Computed values

Q: What does SCAN give for Ba4PbO5 (I4/mmm) (remark: doubtful: it includes the strain energy of another functional's geometry)?
A: The formation energy is -2.42 eV/atom.